crystal & space group & case & method & remark & result \\
\hline
87R-SiC & R3m & -1.2% biaxial strain in the (11-20) plane & Tersoff (force field) & - & E_strain 5.363 meV/atom; mean biaxial stress (tension positive) -7.252 GPa \\
Fe5Co2Ni & I4/mmm & +2% biaxial strain in the (001) plane & r²SCAN & doubtful & E_strain 7.220 meV/atom \\
TaMo₁₅ & Pm3̄m, no. 221 & biaxially strained by +1% in the (001) plane & GGA-PBEsol & doubtful & E_strain 5.161 meV/atom \\
Sn3Si2 & R3m & -0.8% uniaxial strain along [11-20] & N12 & - & E_strain 0.374 meV/atom; applied uniaxial stress (σ > 0 for tension) -0.583 GPa \\
NiZn2O4 & Imma & -0.75% biaxial strain in the (010) plane & SevenNet-0 (machine-learned potential) & - & E_strain 0.811 meV/atom; mean biaxial stress (tension positive) -1.639 GPa \\
InGa3Al2N6 & C222 & -3% biaxial strain in the (001) plane, other dimensions held & GGA-PBEsol & - & E_strain 28.18 meV/atom; mean biaxial stress (tension positive) -13.74 GPa \\
GeBi₆Te₁₀ & R3̄m, no. 166 & (0001)-plane biaxial strain: -3.6%, cell clamped out of plane & r²SCAN+D3(BJ) & - & E_strain 27.61 meV/atom; mean biaxial stress (tension positive) -3.869 GPa \\
Fe₃CoMnNi & P4mm, no. 99 & biaxially strained by +1.6% in the (001) plane & MEAM (force field) & - & E_strain 2.577 meV/atom; mean biaxial stress (tension positive) 2.252 GPa \\
ordered ZnS₀.₅Se₀.₅ & Cm, no. 8 & +1% [100] uniaxial strain & MACE-MPA-0 (machine-learned potential) & - & E_strain 0.564 meV/atom; applied uniaxial stress (σ > 0 for tension) 0.821 GPa \\
HfTiGe₂O₈ & I4̄, no. 82 & biaxially strained by -1.6% in the (001) plane & WC & - & E_strain 8.269 meV/atom; mean biaxial stress (tension positive) -8.375 GPa \\
RbPbBi & P6₃mc, no. 186 & biaxially strained by +1% in the (112̄0) plane & r²SCAN & - & E_strain 0.835 meV/atom; mean biaxial stress (tension positive) 0.318 GPa \\
Ir₃Si & I4/mcm, no. 140 & biaxially strained by -1% in the (110) plane & GGA-PBEsol & - & E_strain 5.240 meV/atom; mean biaxial stress (tension positive) -5.995 GPa \\
KNbO₃ & P4mm, no. 99 & biaxially strained by +2% in the (110) plane & PET-OMAD-S+D3(BJ) (machine-learned potential) & - & E_strain 7.757 meV/atom; mean biaxial stress (tension positive) 4.758 GPa \\
ZrTi2VC4 & C2/m & -3.6% biaxial strain in the (001) plane, other dimensions held & GGA-PBEsol & - & E_strain 61.77 meV/atom; mean biaxial stress (tension positive) -28.75 GPa \\
CaLaSe₂ & P4/mmm, no. 123 & biaxially strained by +1.5% in the (001) plane & PET-MAD-S 1.6 (machine-learned potential) & - & E_strain 6.168 meV/atom; mean biaxial stress (tension positive) 2.303 GPa \\
Ga₂SiSe & I4̄2d, no. 122 & [100], [001] shear strain component = +4.5% & LDA & - & E_strain 6.435 meV/atom; shear component of the stress tensor 2.014 GPa \\
FeAg₃F₇ & Cmmm, no. 65 & [100], [001] shear strain component = +3.6% & SevenNet-0 (machine-learned potential) & - & E_strain 0.638 meV/atom; shear component of the stress tensor 0.376 GPa \\
B1 InN & - & (001)-plane biaxial strain: -2.4%, cell clamped out of plane & GFN1-xTB (tight binding) & - & E_strain 17.65 meV/atom; mean biaxial stress (tension positive) -9.128 GPa \\
cubic CaSiO3 perovskite & Pm-3m & -2.25% biaxial strain in the (001) plane, other dimensions held & SevenNet-0 (machine-learned potential) & - & E_strain 12.38 meV/atom; mean biaxial stress (tension positive) -9.727 GPa \\
α′-Ga₂S₃ & Cc, no. 9 & biaxially strained by +2.4% in the (001) plane & PET-OMat-S (machine-learned potential) & - & E_strain 4.428 meV/atom; mean biaxial stress (tension positive) 1.283 GPa \\
Zr6RuRh & I4/mmm & -1.2% biaxial strain in the (001) plane & PET-MAD-S 1.6 (machine-learned potential) & - & E_strain 2.337 meV/atom; mean biaxial stress (tension positive) -1.439 GPa \\
Mg₂Hg₆S₅Se₃ & P3m1, no. 156 & biaxially strained by -1.2% in the (112̄0) plane & BEEF-vdW & - & E_strain 1.449 meV/atom; mean biaxial stress (tension positive) -0.689 GPa \\
alpha-SrSiO₃ & C2/c, no. 15 & biaxially strained by -1% in the (010) plane & GGA-PBEsol & - & E_strain 1.491 meV/atom; mean biaxial stress (tension positive) -1.449 GPa \\
LaY₂ScP₄ & Imma, no. 74 & biaxially strained by -0.75% in the (001) plane & SOGGA11 & - & E_strain 1.534 meV/atom; mean biaxial stress (tension positive) -1.241 GPa \\
orthorhombic-I ZrO2 & Pbca & +0.8% biaxial strain in the (001) plane & PET-OMAD-S (machine-learned potential) & - & E_strain 1.599 meV/atom; mean biaxial stress (tension positive) 2.904 GPa \\
Mg7Zn & P-6m2 & -0.5% uniaxial strain along [1-100] & SevenNet-0 (machine-learned potential) & - & E_strain 0.046 meV/atom; applied uniaxial stress (σ > 0 for tension) -0.128 GPa \\
4H-Ge & P6₃/mmc, no. 194 & [112̄0], [11̄00] shear strain component = +4.5% & Tersoff (force field) & - & E_strain 8.303 meV/atom; shear component of the stress tensor 2.589 GPa \\
brownmillerite Sr₂In₂O₅ & Ima2, no. 46 & biaxially strained by -0.8% in the (100) plane & GGA-PBEsol & - & E_strain 1.115 meV/atom; mean biaxial stress (tension positive) -1.328 GPa \\
CH₇Ga₃O & P1̄, no. 2 & biaxially strained by -1.2% in the (010) plane & rVV10 & - & E_strain 0.137 meV/atom; mean biaxial stress (tension positive) -0.104 GPa \\
VFe4AlSi2 & R3m & -1.6% uniaxial strain along [0001] & CHGNet 0.3.0 (machine-learned potential) & - & E_strain 1.807 meV/atom; applied uniaxial stress (σ > 0 for tension) -3.257 GPa \\
Mn16SnGe & C2/m & +1.2% uniaxial strain along [010] & PET-OMat-S (machine-learned potential) & - & E_strain 0.998 meV/atom; applied uniaxial stress (σ > 0 for tension) 2.191 GPa \\
FeCoNi₂ & I4/mmm, no. 139 & biaxially strained by +1.2% in the (001) plane & EAM (force field) & - & E_strain 1.170 meV/atom; mean biaxial stress (tension positive) 1.302 GPa \\